Computed values

Task: estimate the GGA-PBEsol result for CuIn (space group R-3m) (remark: doubtful: it includes the strain energy of another functional's geometry).
Answer: energy relative to the P4/mmm structure 48.46 meV/atom

Task: estimate the MACE-MPA-0 (machine-learned potential) result for Ba<sub>2</sub>SnTiO<sub>6</sub> (space group Fm-3m, No. 225).
Answer: energy relative to the P4/mmm structure -7.97 meV/atom

Task: estimate the r²SCAN result for Ce<sub>3</sub>ZrO<sub>8</sub> (space group C2/c, No. 15) (remark: doubtful: it includes the strain energy of another functional's geometry).
Answer: energy relative to the P4/mmm structure -11.17 meV/atom

Q: What does MACE-MPA-0 (machine-learned potential) give for CoPt (space group Pm-3m)?
A: The energy relative to the P4/mmm structure is 169.4 meV/atom.

Q: What does GGA-PBEsol give for ScPb<sub>2</sub>TaO<sub>6</sub> (space group P4/mmm, No. 123) (started as Pmmm)?
A: The energy relative to the P4/mmm structure is 0.00 meV/atom.

Task: estimate the PBE+U result for NaLaTi2O6 (space group Fm-3m) (remark: doubtful: it includes the strain energy of another functional's geometry).
Answer: energy relative to the P4/mmm structure 38.34 meV/atom

Q: What does optB86b-vdW give for Sr2ZrTiO6 (space group P4mm) (remark: doubtful: it includes the strain energy of another functional's geometry)?
A: The energy relative to the P4/mmm structure is -2.03 meV/atom.

Task: estimate the GGA-PBE result for Ba<sub>2</sub>ZrHfO<sub>6</sub> (space group Fm-3m, No. 225).
Answer: energy relative to the P4/mmm structure -0.71 meV/atom

Task: estimate the SCAN result for indium antimonide (InSb) (remark: doubtful: it includes the strain energy of another functional's geometry).
Answer: energy relative to the P4/mmm structure -305.0 meV/atom

Task: estimate the rSCAN result for Pb2ZrTiO6 (space group P4mm) (remark: doubtful: it includes the strain energy of another functional's geometry).
Answer: energy relative to the P4/mmm structure -50.99 meV/atom

Q: What does DFT-LDA give for Sr<sub>2</sub>PbTiO<sub>6</sub> (space group I4/m, No. 87) (remark: doubtful: it includes the strain energy of another functional's geometry)?
A: The energy relative to the P4/mmm structure is -59.53 meV/atom.

Q: What does GGA-PBE give for PbSrHf<sub>2</sub>O<sub>6</sub> (space group Pmm2, No. 25) (remark: doubtful: it includes the strain energy of another functional's geometry)?
A: The energy relative to the P4/mmm structure is -15.62 meV/atom.

Task: estimate the revPBE result for NiCu (space group Cmmm, No. 65) (remark: doubtful: it includes the strain energy of another functional's geometry).
Answer: energy relative to the P4/mmm structure -5.09 meV/atom

Q: What does MACE-MPA-0 (machine-learned potential) give for RuIr (space group R-3m)?
A: The energy relative to the P4/mmm structure is 20.54 meV/atom.

Q: What does GGA-PBE give for Ba<sub>2</sub>ZrTiO<sub>6</sub> (space group Pmm2, No. 25)?
A: The energy relative to the P4/mmm structure is 0.00 meV/atom.

Q: What does PW91 give for Mg<sub>3</sub>ZnO<sub>4</sub> (space group Cmmm, No. 65) (remark: doubtful: it includes the strain energy of another functional's geometry)?
A: The energy relative to the P4/mmm structure is -1.24 meV/atom.

Q: What does SCAN give for Pb<sub>2</sub>SnTiO<sub>6</sub> (space group R3m, No. 160) (remark: doubtful: it includes the strain energy of another functional's geometry)?
A: The energy relative to the P4/mmm structure is -24.97 meV/atom.

Task: estimate the SCAN result for B2 NbRu (remark: doubtful: it includes the strain energy of another functional's geometry).
Answer: energy relative to the P4/mmm structure 25.72 meV/atom

Q: What does PET-OMat-S (machine-learned potential) give for WReO<sub>6</sub> (space group P4/mmm, No. 123) (started as Pmm2)?
A: The energy relative to the P4/mmm structure is -0.01 meV/atom.

Task: estimate the GGA-PBEsol result for CaPbHf<sub>2</sub>O<sub>6</sub> (space group P4mm, No. 99).
Answer: energy relative to the P4/mmm structure -30.82 meV/atom

Task: estimate the DFT-LDA result for NiAg (space group Pm-3m) (remark: doubtful: it includes the strain energy of another functional's geometry).
Answer: energy relative to the P4/mmm structure 21.92 meV/atom

Q: What does r²SCAN give for sodium bismuth titanate (NaBiTi<sub>2</sub>O<sub>6</sub>) (space group C2/m, No. 12)?
A: The energy relative to the P4/mmm structure is 18.76 meV/atom.

Task: estimate the DFT-LDA result for CuCl2 (space group Fm-3m) (remark: doubtful: it includes the strain energy of another functional's geometry).
Answer: energy relative to the P4/mmm structure 187.6 meV/atom

Task: estimate the DFT-LDA result for L10 NiFe (space group P4/mmm) (started as Cmmm) (remark: doubtful: it includes the strain energy of another functional's geometry).
Answer: energy relative to the P4/mmm structure 0.37 meV/atom

Task: estimate the GGA-PBE result for NaPb (space group Pm-3m) (remark: doubtful: it includes the strain energy of another functional's geometry).
Answer: energy relative to the P4/mmm structure 8.65 meV/atom

Q: What does GGA-PBE give for NaLaZr<sub>2</sub>O<sub>6</sub> (space group Fm-3m, No. 225) (remark: doubtful: it includes the strain energy of another functional's geometry)?
A: The energy relative to the P4/mmm structure is 87.46 meV/atom.

Task: estimate the PET-OMat-S (machine-learned potential) result for TiW (space group R-3m, No. 166).
Answer: energy relative to the P4/mmm structure 123.4 meV/atom

Q: What does EAM (force field) give for AlAg (space group Pm-3m, No. 221)?
A: The energy relative to the P4/mmm structure is 38.31 meV/atom.

Task: estimate the PET-OMat-S (machine-learned potential) result for AuIn (space group Pm-3m, No. 221).
Answer: energy relative to the P4/mmm structure 14.49 meV/atom

Task: estimate the PW91 result for ThCr2Si2-type BaPd<sub>2</sub>As<sub>2</sub> (space group I4/mmm, No. 139) (started as I4/mmm) (remark: doubtful: it includes the strain energy of another functional's geometry).
Answer: energy relative to the P4/mmm structure 3.43 meV/atom

Q: What does r²SCAN give for NaBiTe<sub>2</sub> (space group R-3m, No. 166)?
A: The energy relative to the P4/mmm structure is -128.7 meV/atom.

Task: estimate the SevenNet-0 (machine-learned potential) result for Sr<sub>2</sub>SnTiO<sub>6</sub> (space group I4/m, No. 87).
Answer: energy relative to the P4/mmm structure -17.98 meV/atom